{"compound": "K3NaTl2I6", "space_group": "C2/m", "method": "r2SCAN+rVV10", "convex hull distance ΔE_hull [meV atom⁻¹]": 18, "cohesive energy [eV/atom]": 2.76, "ρ [g/cm3]": 4.41, "DFT+SOC formation energy [eV/atom]": -1.277}
{"compound": "Ni2Ti4P3", "space_group": "Amm2", "method": "r²SCAN", "avg. Bader charge (Ti) [e]": 1.26, "avg. Bader charge (Ni) [e]": -0.22, "avg. Bader charge (P) [e]": -1.53}
{"compound": "PbMn2SnO6", "space_group": "R3", "method": "r2SCAN+U", "electron mass m* in the basal (ab) plane [m_e]": 1.2, "effective electron mass in the c direction [m_e]": 1.4}
{"compound": "RuKRbCl6", "space_group": "P312", "method": "HSE06", "calculated direct gap Eg^dir [eV]": 1.88}
{"compound": "GaCuFeTi", "space_group": "F-43m", "method": "r²SCAN", "elastic constant C11 [GPa]": 195, "elastic constant C12 [GPa]": 124, "elastic constant C44 [GPa]": 106}
{"compound": "ordered Mg3In0.75Ga0.25", "space_group": "P4/mmm", "method": "r²SCAN", "reflection dip wavelength λ_dip [nm]": 520, "dip reflectance [%]": 79}
{"compound": "Ba6S2I3Br", "space_group": "C2/m", "method": "r2SCAN+rVV10", "Ba 5p electron count per atom (filled states)": 6.0, "normalized first moment of the occupied Ba 5p projected density of states about EF [eV]": -14.94, "S 3p electron count per atom (filled states)": 5.4, "normalized first moment of the occupied S 3p projected density of states about EF [eV]": -4.11, "I 5p electron count per atom (filled states)": 5.7, "normalized first moment of the occupied I 5p projected density of states about EF [eV]": -5.59}
{"compound": "C8H9N3O2S2", "space_group": "P-1", "method": "r2SCAN+rVV10", "elastic constant C45 [GPa]": 1.4, "elastic constant C46 [GPa]": 3.5, "elastic constant C56 [GPa]": 1.9}